GGA-PBEsol run on Nb11Cr (Cmmm) finished: θ_D from the mean sound velocity = 227.8 K
GGA-PBEsol run on Y2ScAlO6 (R-3) finished: θ_D from the mean sound velocity = 585.6 K
GGA-PBEsol run on orthorhombic Ca2MgRh2 (Immm) finished: θ_D from the mean sound velocity = 297.9 K
r²SCAN run on rhombohedral ZnSe (R3m) finished: θ_D from the mean sound velocity = 278.7 K [experiment: ZnSe (cubic, F-43m): Debye temperature 270 K (single crystal)]